DFT results

When K2AgCuCl5 (space group Cmc21) is calculated with r2SCAN+U+rVV10, the theoretical bandgap energy is 0.0 eV.
We ran r2SCAN on ZrPd2Cd (space group Fm-3m) and found that its theoretical bandgap energy is 0.0 eV.
We ran HSE06 on MgZrRhGa (space group F-43m) and found that its theoretical bandgap energy is 0.0 eV.
We ran HSE06 on MoSbO5 (space group P21/c) and found that its theoretical bandgap energy is 2.4 eV.
When K2WF6 (space group C2/m) is calculated with r2SCAN+U, the theoretical bandgap energy is 2.4 eV.
When KCuNpCl6 (space group P-31c) is calculated with r2SCAN+U+rVV10, the theoretical bandgap energy is 1.1 eV.
We ran HSE06 on half-Heusler TmPtSb (remark: 4f levels left out) and found that its theoretical bandgap energy is 0.6 eV.
When Zn3Cr4PaO12 (space group Im-3) is calculated with HSE06, the theoretical bandgap energy is 0.0 eV.